First-principles data

Pt₂Y₃ in No. 164 | r2SCAN | unscreened Drude plasma frequency ħω_p: 3.87 eV | lowest principal unscreened plasma frequency: 3.79 eV | energy of the lowest-lying plasmon: 12.03 eV | LSPR quality factor −ε′/ε″ (λ = 633 nm): 0.29 | αs (opaque sample): 47 % | light transmittance τv of a 10 nm layer: 40 %